First-principles data

PBEsol on rescaled r2SCAN geometries run on additional F atom in a-Ta₅₀C₂₅N₂₅, one structural model, bottleneck (highest saddle) of the easiest percolating pathway, distances to Ta: 2.03, 2.11, 2.18 Å, zero-point energy neglected (remark: not checked against measurements; for H in metallic glasses such barriers are mostly above the measured ones; a learned potential made the glass) finished: activation energy of permeation (per atom, from F2 gas) = -0.48 eV, activation energy of diffusion = 2.72 eV